Simulation summary

With r2SCAN+rVV10, we obtain for the francium copper manganese sulfide Fr₂CuMnS₄ in Fddd a mean atomic volume of 29.2 Å3/atom.
With r2SCAN+rVV10, we obtain for the calcium erbium silver telluride CaErAgTe₃ in P2₁/m a mean atomic volume of 29.2 Å3/atom.